Task: estimate the RPBE ΔSCF on r²SCAN+rVV10 geometries result for a C atom (bonded to N and 3 C; one of 2 alike) of intact adsorbed W(NtBu)2(NMe2)2 on clean Ru(0001) (adsorbate coverage of 0.63 per nm²) (remark: not checked against measurements; partly dissociated, with a bond stretched by over 18%; at best metastable, as a reacted form is lower).
Answer: core-level C 1s binding-energy shift (relative to C bonded to N and 3 C in gaseous W(NtBu)2(NMe2)2, after adding the adsorbate-free surface's work function) -0.38 eV

Q: What does r²SCAN give for an O atom (bonded to 1 In and 3 Zn; 3.99 Å from the defect) at interstitial H (charge +1; as a hydroxyl; nearest metals Zn at 2.5 Å, In at 2.7 Å, Zn at 2.7 Å, In at 2.8 Å and In at 3.5 Å) in amorphous multicomponent oxide with In, Ga and Zn cations in a mole ratio of 2:1:2 (remark: not checked against measurements; a learned potential made the glass; includes a lasting rearrangement of the glass; without the cell's charged background, about 0.2 eV higher per unit of positive charge; with the core hole its sign may differ)?
A: The initial-state chemical shift of the O 1s binding energy from its mean in the defect-free film is -0.14 eV and the initial-state O 1s core-level binding energy shift relative to the same atom in the defect-free structure is 0.00 eV.

Q: What does r²SCAN give for a carbon dopant on an yttrium site (C(Y)) in beta-YF3?
A: The nearest-neighbour C–F distance, charge state +1 is 1.29 Å, the C off-site displacement, q = +1 is 1.03 Å, the nearest-neighbour C–F distance, charge state -1 is 1.26 Å, the C off-site displacement, q = -1 is 1.36 Å, the nearest-neighbour C–F distance, charge state -2 is 1.31 Å and the C off-site displacement, q = -2 is 1.82 Å.

Task: estimate the r²SCAN with a full core hole result for an O atom (neighbours Ga at 1.86 Å (which has 3 O), In at 2.12 Å (5 O), In at 2.19 Å (5 O); 3.13 Å from the defect) at an O vacancy (charge 0; the missing O was bonded to 1 In, 1 Ga and 2 Zn; nearest metals Ga at 1.5 Å, In at 1.9 Å, Zn at 2.4 Å, Zn at 2.5 Å and Zn at 3.6 Å) in amorphous InGaZnO4 of low density (5.24 g/cm³) (1 eV broadening, energy scale calibrated to ZnO's measured peak) (remark: such values missed their lab check; a learned potential made the glass).
Answer: leading-edge position of the O K-edge XAS at σ_abs = 0.25 Mb 531.17 eV, normalized first moment of the O K-edge XAS spectrum over 528–548 eV 538.18 eV, energy position of peak 1 of 3 in the O K-edge X-ray absorption near-edge structure 533.8 eV, O K-edge absorption peak energy (2nd of 3 peaks) 535.8 eV and O K-edge XANES peak position (peak 3 of 3) 541.1 eV